First-principles data

Formula, Theory, Remark, In character of the highest occupied state [%], Ga character of the highest occupied state [%], Zn character of the highest occupied state [%], O character of the highest occupied state [%]
amorphous InGaZnO4 (cooled at 270 K/ps), HSE06, a learned potential made the glass, 2, 1, 13, 84